Compound  System  Functional  Remark  Result
zinc-blende AlAs  bismuth incorporated on the arsenic sublattice (BiAs)  HSE  a charge may not be stable  most positive thermodynamically stable charge state 1 e; lowest stable defect charge state 0.00 e
zinc-blende AlSb  interstitial zinc (Zn_i)  r²SCAN+rVV10 with HSE06 band edges  a charge may not be stable; a lower state may be missing  most positive thermodynamically stable charge state 2 e